compound  system  functional  remark  result
initially clean TiO2-terminated tetragonal SrTiO3(001) slab with 2.5 HF per square nanometre adsorbed  1.21 nm² surface cell  r2SCAN+rVV10  a rebuilt layer, which a real surface needn't reach; from a provisional projection  pre-modification mean ICOHP of the back bonds to O that survive, at surface Sr that becomes bonded to 1 added F -0.58 eV; post-modification mean ICOHP of surviving back bonds to O at surface Sr bonded to 1 added F -0.54 eV
initially bare bixbyite Y2O3(111), after adsorbing 4.6 HBr per nm²  1.94 nm² cell  r2SCAN+rVV10  a rebuilt layer, which a real surface needn't reach; from a provisional projection  pre-modification mean ICOHP of the back bonds to O that survive, at surface Y that becomes bonded to 1 added Br -3.77 eV; post-modification mean ICOHP of surviving back bonds to O at surface Y bonded to 1 added Br -3.35 eV
F-substituted α-Al2O3(1-102) (initially bare, 0.8 O replaced per nm², 2 F per replaced O)  1.22 nm² surface cell  r2SCAN+rVV10  from a provisional projection  pre-modification mean ICOHP of the back bonds to O that survive, at surface Al that becomes bonded to 1 added F -4.61 eV; post-modification mean ICOHP of surviving back bonds to O at surface Al bonded to 1 added F -5.13 eV
initially clean amorphous InGaZnO4 after adsorption of 3.4 HF/nm²  1.16 nm² surface cell  r2SCAN+rVV10  a rebuilt layer, which a real surface needn't reach; from a provisional projection; one patch of a glass that a learned potential made  pre-modification mean ICOHP of the back bonds to O that survive, at surface Ga that becomes bonded to 1 added F -5.61 eV; post-modification mean ICOHP of surviving back bonds to O at surface Ga bonded to 1 added F -6.38 eV